Calculated properties

hybrid DFT (HSE06) predicts that triclinic MgCdAlSi2N5 in P1, No. 1 has an average volume per atom of 11.0 Å³ per atom.
DFT (r2SCAN) gives Tl9GaTi3O12 in Pm a theoretical density of 7.71 g/cm³ and an energy above the convex hull of competing phases of 23 meV/atom.